Simulation summary

Within DFT (r2SCAN), W5Mo4 (space group I4/mmm, #139) (+4.5% [110] uniaxial strain) is found to have a mean transverse strain ε_trans of -1.178 %.
Within DFT (r2SCAN), V2NbGa2 (space group P4/mbm) (-1.6% uniaxial strain along [110]) is found to have a mean transverse strain ε_trans of 0.472 %.
Ti5TaSb2 (space group P-4m2, #115) (+1% [001] uniaxial strain) was studied in DFT (r2SCAN), where its mean transverse strain ε_trans equals -0.270 %.
TiCoGe (space group P-62m, #189) (+1.6% [0001] uniaxial strain) was studied in DFT (PBEsol), where its mean transverse strain ε_trans equals -0.547 %.